O2/Os(0001) with 3/8 ML coadsorbed oxygen (beside the pair) by the mean of r²SCAN and BEEF-vdW -> O2 dissociation barrier 0.00 eV, O2 dissociative adsorption energy -3.52 eV, work function before O2 arrives 5.70 eV